Formula	Space group	Theory	Magnetic moment [μ_B/atom]
Al$_5$Co$_2$NiPt$_2$	Amm2	DFT-HSE06	0.26